Calculated properties

Sn-doped polar orthorhombic (Pca2_1) ZrO<sub>2</sub> with Sn on 3.12% of the cation sites and uncompensated vacancies on 1.56% of the O sites (stress-free, single Zr<sub>31</sub>SnO<sub>63</sub> special quasirandom structure, collective polarization reversal through the nonpolar tetragonal intermediate) was studied in r²SCAN+rVV10 (remark: not checked against measurements), where its ferroelectric switching barrier equals 40.0 meV per formula unit, its energy of the switched state relative to the initial state, with the dopant sites unchanged equals 28.4 meV per formula unit and its P<sub>s</sub> along c (ΔP/2) equals 48.6 μC/cm². Within r²SCAN+rVV10, wurtzite GaN with Ca on 16.7% of the cation sites and Zr on 16.7% of the cation sites (stress-free, one quasi-random Ga32Ca8Zr8N48 cell, uniform polarization reversal through the layered hexagonal structure) (remark: not checked against measurements) is found to have a ferroelectric switching barrier of 235.6 meV per formula unit, an energy of the switched state relative to the initial state, with the dopant sites unchanged of -3.9 meV per formula unit and a P<sub>s</sub> along c (ΔP/2) of 113.0 μC/cm². Hf-substituted wurtzite AlN (cation-site fraction 12.5%) with compensating cation vacancies (cation-site fraction 4.17%) (σ = 0, Al<sub>40</sub>Hf<sub>6</sub>N<sub>48</sub> SQS (one configuration), lowest path found for P reversal of 48 f.u., no constraint on the path) was studied in HSE06 on r²SCAN+rVV10 geometries (remark: not checked against measurements), where its ferroelectric switching barrier equals 66.6 meV per formula unit. HfO<sub>2</sub> (polar orthorhombic Pca2₁) doped with Ca on 6.25% of the cation sublattice and charge-balanced by vacancies on 3.12% of O sites (unstressed, a single quasi-random Hf<sub>30</sub>Ca<sub>2</sub>O<sub>62</sub> supercell, uniform P reversal in which polar and spacer layers trade places) was studied in r²SCAN+rVV10 (remark: not checked against measurements), where its ferroelectric switching barrier equals 67.6 meV per formula unit, its energy of the switched state relative to the initial state, with the dopant sites unchanged equals 44.2 meV per formula unit and its P<sub>s</sub> along c (ΔP/2) equals 46.8 μC/cm². wz-AlN with a cation-site B concentration of 4.17% ((0001) film, in-plane biaxial strain -1%, a single quasi-random Al<sub>46</sub>B<sub>2</sub>N<sub>48</sub> configuration, best (lowest) unconstrained path found for reversing P in 48 f.u.) was studied in LDA (remark: not checked against measurements), where its ferroelectric switching barrier equals 93.0 meV per formula unit. polar orthorhombic (Pca21) Hf0.5Zr0.5O2 with Gd on 6.25% of the cation sites and compensating vacancies on 1.56% of the O sites ((001) film at -3% biaxial strain, one quasi-random Hf15Zr15Gd2O63 cell, uniform polarization reversal with the polar and spacer layers swapping roles) was studied in HSE06 on r²SCAN+rVV10 geometries (remark: not checked against measurements), where its ferroelectric switching barrier equals 50.1 meV per formula unit. Within PBEsol, polar orthorhombic (Pca21) HfO2 with Ca on 3.12% of the cation sites and compensating vacancies on 1.56% of the O sites ((001) film at -1% biaxial strain, one quasi-random Hf31CaO63 cell, lowest unconstrained path found for polarization reversal in 32 formula units) (remark: not checked against measurements; the path passes a structure below both polar states) is found to have a ferroelectric switching barrier of 29.8 meV per formula unit. Within PBEsol, wz-AlN:Mg,Si with 8.33% Mg and 8.33% Si as percentages of all cation sites (σ = 0, Al<sub>40</sub>Mg<sub>4</sub>Si<sub>4</sub>N<sub>48</sub> SQS (one configuration), lowest path found for P reversal of 48 f.u., no constraint on the path) (remark: not checked against measurements) is found to have a ferroelectric switching barrier of 84.3 meV per formula unit. Within PBEsol, Zr-doped polar orthorhombic (Pca2_1) HfO<sub>2</sub> with Zr on 75% of cation sites, the dopants filling adjacent cation planes normal to the polar phase's c axis in turn (stress: 0, cell: Zr<sub>24</sub>Hf<sub>8</sub>O<sub>64</sub>, polarization switching: homogeneous, path: via tetragonal) (remark: not checked against measurements) is found to have a ferroelectric switching barrier of 49.5 meV per formula unit, an energy of the switched state relative to the initial state, with the dopant sites unchanged of 0.0 meV per formula unit and a P<sub>s</sub> along c (ΔP/2) of 54.4 μC/cm². HfO<sub>2</sub> (polar orthorhombic Pca2₁) doped with Pb on 3.12% of the cation sublattice and charge-balanced by vacancies on 1.56% of O sites (unstressed, a single quasi-random Hf<sub>31</sub>PbO<sub>63</sub> supercell, uniform P reversal in which polar and spacer layers trade places) was studied in r²SCAN+rVV10 (remark: not checked against measurements; another path to the same state is lower), where its ferroelectric switching barrier equals 96.7 meV per formula unit. La–Al co-doped polar o-phase HfO<sub>2</sub> (Pca2_1) with La on 3.12% and Al on 3.12% of cation sites, compensated by vacancies on 1.56% of O sites (stress-free, single Hf<sub>30</sub>LaAlO<sub>63</sub> special quasirandom structure, collective polarization reversal through the nonpolar tetragonal intermediate) was studied in r²SCAN+rVV10 (remark: not checked against measurements; the tetragonal structure is distorted), where its ferroelectric switching barrier equals 54.3 meV per formula unit, its energy of the switched state relative to the initial state, with the dopant sites unchanged equals 26.4 meV per formula unit and its P<sub>s</sub> along c (ΔP/2) equals 48.8 μC/cm². Within r²SCAN+rVV10, wz-Al<sub>0.67</sub>Sc<sub>0.33</sub>N with a cation-site Y concentration of 8.33% (zero pressure, single Al<sub>28</sub>Sc<sub>16</sub>Y<sub>4</sub>N<sub>48</sub> SQS realization, uniform (no nucleation or domain walls) switching through the layered hexagonal structure) (remark: not checked against measurements) is found to have a ferroelectric switching barrier of 89.9 meV per formula unit and an energy of the switched state relative to the initial state, with the dopant sites unchanged of 4.3 meV per formula unit. Si-substituted wurtzite AlN (cation-site fraction 12.5%) with compensating cation vacancies (cation-site fraction 4.17%) (σ = 0, Al<sub>40</sub>Si<sub>6</sub>N<sub>48</sub> SQS (one configuration), lowest path found for P reversal of 48 f.u., no constraint on the path) was studied in r2SCAN (remark: not checked against measurements), where its ferroelectric switching barrier equals 79.4 meV per formula unit. polar orthorhombic ZrO<sub>2</sub> doped with 6.25% Y (cation-site basis) with both compensating (1.56%) and uncompensated (1.56%) vacancies on the O sites (stress-free, single Zr<sub>30</sub>Y<sub>2</sub>O<sub>62</sub> special quasirandom structure, collective polarization reversal through the nonpolar tetragonal intermediate) was studied in LDA (remark: not checked against measurements), where its ferroelectric switching barrier equals 34.4 meV per formula unit, its energy of the switched state relative to the initial state, with the dopant sites unchanged equals 20.8 meV per formula unit and its P<sub>s</sub> along c (ΔP/2) equals 50.5 μC/cm². wz-Ga<sub>0.75</sub>Sc<sub>0.25</sub>N with a cation-site Al concentration of 8.33% (zero pressure, single Ga<sub>32</sub>Sc<sub>12</sub>Al<sub>4</sub>N<sub>48</sub> SQS realization, uniform (no nucleation or domain walls) switching through the layered hexagonal structure) was studied in LDA (remark: not checked against measurements), where its ferroelectric switching barrier equals 234.3 meV per formula unit and its energy of the switched state relative to the initial state, with the dopant sites unchanged equals 0.3 meV per formula unit. Within r2SCAN, wurtzite Ga0.75Sc0.25N with B on 8.33% of the cation sites (stress-free, one quasi-random Ga32Sc12B4N48 cell, uniform polarization reversal through the layered hexagonal structure) (remark: not checked against measurements) is found to have a ferroelectric switching barrier of 260.7 meV per formula unit and an energy of the switched state relative to the initial state, with the dopant sites unchanged of 7.7 meV per formula unit. wz-GaN with a cation-site Sc concentration of 8.33% ((0001) epitaxial film, biaxial strain of +3%, alloy modelled by one Ga<sub>44</sub>Sc<sub>4</sub>N<sub>48</sub> SQS, spatially uniform P reversal passing through hexagonal BN-like layers) was studied in r2SCAN (remark: not checked against measurements), where its ferroelectric switching barrier equals 372.7 meV per formula unit and its energy of the switched state relative to the initial state, with the dopant sites unchanged equals 0.0 meV per formula unit. wurtzite GaN with La on 4.17% of the cation sites (stress-free, one quasi-random Ga46La2N48 cell, uniform polarization reversal through the layered hexagonal structure) was studied in r2SCAN (remark: not checked against measurements), where its ferroelectric switching barrier equals 473.1 meV per formula unit, its energy of the switched state relative to the initial state, with the dopant sites unchanged equals 0.0 meV per formula unit and its P<sub>s</sub> along c (ΔP/2) equals 130.3 μC/cm². wz-AlN:Ca,V with 16.7% Ca and 8.33% V as percentages of all cation sites (zero pressure, single Al<sub>36</sub>Ca<sub>8</sub>V<sub>4</sub>N<sub>48</sub> SQS realization, uniform (no nucleation or domain walls) switching through the layered hexagonal structure) was studied in PBEsol (remark: not checked against measurements), where its ferroelectric switching barrier equals 181.8 meV per formula unit, its energy of the switched state relative to the initial state, with the dopant sites unchanged equals 18.0 meV per formula unit and its P<sub>s</sub> along c (ΔP/2) equals 125.3 μC/cm². Zr-doped polar orthorhombic (Pca2_1) HfO<sub>2</sub> with Zr on 25% of cation sites, the dopants filling adjacent cation planes normal to the polar phase's c axis in turn (zero stress, Hf<sub>24</sub>Zr<sub>8</sub>O<sub>64</sub> supercell, homogeneous switching via Pbcm with O atoms crossing the cation planes) was studied in PBEsol (remark: not checked against measurements), where its ferroelectric switching barrier equals 161.6 meV per formula unit, its energy of the switched state relative to the initial state, with the dopant sites unchanged equals 0.0 meV per formula unit and its P<sub>s</sub> along c (ΔP/2) equals 67.4 μC/cm². polar orthorhombic (Pca21) ZrO2 with Al on 6.25% of the cation sites and F on 3.12% of the anion sites (stress-free, one quasi-random Zr30Al2O62F2 cell, lowest unconstrained path found for polarization reversal in 32 formula units) was studied in r²SCAN+rVV10 (remark: not checked against measurements), where its ferroelectric switching barrier equals 33.5 meV per formula unit. Within PBEsol, cation-codoped polar orthorhombic ZrO<sub>2</sub> containing La (6.25% of cation sites) and Ta (6.25% of cation sites) (zero external stress, single Zr<sub>28</sub>La<sub>2</sub>Ta<sub>2</sub>O<sub>64</sub> SQS cell, concerted ferroelectric switching by O migration across the cation layers via Pbcm) (remark: not checked against measurements) is found to have a ferroelectric switching barrier of 122.8 meV per formula unit, an energy of the switched state relative to the initial state, with the dopant sites unchanged of -0.2 meV per formula unit and a P<sub>s</sub> along c (ΔP/2) of 67.3 μC/cm². Within PBEsol, polar orthorhombic (Pca21) HfO2 with Zr on 50% of the cation sites (stress-free, one quasi-random Hf16Zr16O64 cell, uniform polarization reversal with the polar and spacer layers swapping roles) (remark: not checked against measurements; another path to the same state is lower) is found to have a ferroelectric switching barrier of 97.7 meV per formula unit. Pca2₁ ZrO<sub>2</sub> with 6.25% Ti on the cation sites (-3% biaxially strained (001) film, disorder represented by a single Zr<sub>30</sub>Ti<sub>2</sub>O<sub>64</sub> SQS, concerted polarization flip via Pbcm as the oxygens pass between cations from one side of their plane to the other) was studied in LDA (remark: not checked against measurements), where its ferroelectric switching barrier equals 81.9 meV per formula unit, its energy of the switched state relative to the initial state, with the dopant sites unchanged equals 0.2 meV per formula unit and its P<sub>s</sub> along c (ΔP/2) equals 64.8 μC/cm².